DFT results

PBEsol at r²SCAN's lattice gives Al on Zn's site next to Na on Zn's site in wurtzite ZnO [P63mc] (charge 0, C1 symmetry, local vibrational mode: the 3rd highest of 7) (remark: its lab check passed, but had no case like this) a harmonic frequency of 654 cm-1.

PBEsol at r²SCAN's lattice predicts that Ge on Al's site next to interstitial H in wurtzite AlN [P63mc] (charge 0, Cs symmetry, local vibrational mode: the highest of 3, mainly a stretch of Ge-H) has a harmonic frequency of 1665 cm-1.

HSE06-D3(BJ) predicts that the band of the bend of OH bonded to Hf and Si (the lower in wavenumber of 2 such; one mode per cell) at the reacting site before the step (O)2HfCl2* + H2O → (O)2HfCl(OH)* + HCl (earlier: HfCl4 binds at O-H and loses Cl as HCl, then the grafted group loses Cl as HCl to another O-H) on amorphous SiO2 with 4.1 OH per nm² (1.5 nm² cell) (remark: such values missed their lab check in r2SCAN+rVV10; one small patch, and a learned potential made the glass; less sure, as it couples to atoms that were held) has a harmonic vibrational frequency of 506 cm-1.

r²SCAN+rVV10 predicts that the band of the wag of CH2 bonded to two C (mixed with the bend of CH bonded to two C and Ru; C-C stretch of CH bonded to two C and Ru; one mode per cell) at the reacting site after the step O-H* + Ru(EtCp)2 → O-Ru(EtCp)* + EtCpH on hydroxylated α-Al₂O₃(0001) surface with 15.3 bridging OH groups per nm² (supercell cross-section 1.4 nm²) (remark: such values missed their lab check in r2SCAN+rVV10; the product may have lower forms) has a harmonic vibrational frequency of 1329 cm-1.

r²SCAN+rVV10 gives a loss peak (mostly the O-H stretch of weakly hydrogen-bonded OH bonded to two Zn; the lower in wavenumber of 2 such) in the infrared difference spectrum (after less before, reacting groups only, field normal to the surface, 20 cm-1 line width) of the step O-MoO2Cl* + H2O → O-MoO2(OH)* + HCl (earlier: MoO2Cl2 binds at O-H and loses Cl as HCl) on amorphous InGaZnO4 with 6.9 OH per nm² (1.2 nm² cell) (remark: such values missed their lab check in r2SCAN+rVV10; one small patch, and a learned potential made the glass; the product may have lower forms) a harmonic vibrational frequency of 3688 cm-1.

DFT-PBEsol gives the band of the Si-H stretch of SiH2 bonded to Cl and Ge (the higher in wavenumber of 2 such; one mode per cell) at the reacting site after the step SiH2Cl2(g) → SiH2Cl* + Cl* (at two bonded surface atoms (bare Si and bare Ge)) on Si(110) slab with H atoms on the remaining surface sites (supercell cross-section 1.3 nm²) (remark: the product may have lower forms) a harmonic vibrational frequency of 2169 cm-1.

DFT-PBEsol gives the band of the bend of CH bonded to two C and Ru (mixed with the bend of CH bonded to two C; the 2nd highest in wavenumber of 6 such; one mode per cell) at the reacting site before the step C5H5* + H* → CpH (earlier: CpH dissociates at a bond to H) on adsorbate-free Ru(0001) (supercell cross-section 1.0 nm²) (remark: such values missed their lab check in r2SCAN+rVV10) a harmonic vibrational frequency of 1181 cm-1.

DFT-PBEsol predicts that the band of the bend of OH bonded to two Hf (the highest in wavenumber of 4 such; one mode per cell) at the reacting site after the step O-H* + Si(nPr)Cl3 → O-Si(nPr)Cl2* + HCl on hydroxylated (-111)-oriented monoclinic HfO₂ surface with 2.3 × 10¹⁴ terminal and 2.3 × 10¹⁴ bridging OH per cm² (supercell cross-section 1.3 nm²) (remark: such values missed their lab check in r2SCAN+rVV10; the product may have lower forms) has a harmonic vibrational frequency of 1101 cm-1.

rev-vdW-DF2 gives the band of the torsion of NH2 bonded to Hf (mixed with the wag of NH2 bonded to Hf; rock of NH2 bonded to Hf; one mode per cell) at the reacting site after the step N-Hf(NH2)(NEtMe)2* + NH3 → N-Hf(NH2)2(NEtMe)* + HNEtMe (earlier: Hf(NEtMe)4 binds at N-H and loses NEtMe as HNEtMe, then NH3 replaces the grafted group's NEtMe with NH2, releasing HNEtMe) on β-Si₃N₄(0001) with surface densities of 6.0 nm⁻² for NH₂ and 6.0 nm⁻² for NH (supercell cross-section 1.5 nm²) (remark: such values missed their lab check in r2SCAN+rVV10; the product may have lower forms; less sure, as it couples to atoms that were held) a harmonic vibrational frequency of 444 cm-1.

DFT-PBEsol gives the band of the S-H stretch of hydrogen-bonded SH2 bonded to Zn (the lower in wavenumber of 2 such; one mode per cell) on zinc-blende ZnS(110) with 1 ML of H₂S (one per surface Zn), one-third dissociated into SH and H (supercell cross-section 1.2 nm²) a harmonic vibrational frequency of 1871 cm-1.

DFT-PBEsol predicts that the band of the Zr-O stretch of OH bonded to Hf and Zr (one mode per cell) at the reacting site after the step O-HfCl3* + H2O → O-HfCl2(OH)* + HCl (earlier: HfCl4 binds at O-H and loses Cl as HCl) on hydroxylated monoclinic ZrO₂(-111) slab carrying 4.5 bridging OH groups per square nanometer (supercell cross-section 1.3 nm²) (remark: such values missed their lab check in r2SCAN+rVV10; the product may have lower forms; less sure, as it couples to atoms that were held) has a harmonic vibrational frequency of 402 cm-1.

DFT (r2SCAN) predicts that a complex of a C atom occupying an As lattice site and a Te atom occupying an As lattice site in CuAu-type InGaAs₂ (In and Ga in alternate (001) planes (the real alloy is mostly random), charge 0, Cs symmetry, local vibrational mode: the 2nd highest of 3, mainly a stretch of Ga-C) has a harmonic frequency of 543 cm-1, an ω_harm (64-site cell, 1 k-point) of 548 cm-1 and a harmonic LVM frequency (defect carbon as ¹³C instead of ¹²C) of 523 cm-1.

RPBE at r²SCAN's lattice predicts that a complex of a W atom occupying a Hf lattice site and interstitial H in HfZrO₄ [#7] (polar orthorhombic phase, Hf and Zr in alternate (001) planes, charge -2, C1 symmetry, local vibrational mode: the 3rd highest of 3) (remark: may lie within the host's longitudinal optical band) has a harmonic frequency of 770 cm-1.

r²SCAN+rVV10 gives the band of the umbrella of CH3 bonded to N (2 modes per cell) at the reacting site before the step NMe2* + H* → HNMe2 (earlier: HNMe2 dissociates at a bond to H) on bare Mo(110) (1.1 nm² cell) (remark: such values missed their lab check in r2SCAN+rVV10) an intensity-weighted centroid of the harmonic frequencies of 1444 cm-1 and a harmonic band position after H → D exchange of 1110 cm-1.

HSE06 at r²SCAN's lattice predicts that Ag on Cd's site next to Na on Cd's site in zinc-blende CdTe [F-43m] (charge 0, Cs symmetry, local vibrational mode: the 2nd highest of 4 found about its light atoms, mostly of atoms other than the defect's Na) (remark: may lie within the host's longitudinal optical band) has an ω_harm (64-site cell, 1 k-point) of 179 cm-1.

rev-vdW-DF2 predicts that the band of the bend of OH bonded to two La (mixed with the bend of OH bonded to three La; one mode per cell) at the reacting site after the step O-H* + HfCl4 → O-HfCl3* + HCl on hydroxylated hexagonal La₂O₃(0001) surface with 10.0 OH/nm² (supercell cross-section 1.2 nm²) (remark: such values missed their lab check in r2SCAN+rVV10; one of several forms of this termination; the product may have lower forms; less sure, as it couples to atoms that were held) has a harmonic vibrational frequency of 486 cm-1.